Simulation summary

Calculations on orthorhombic InAl2P3 in Imm2 with GFN1-xTB (tight binding) yield a V/N of 23 A^3/atom.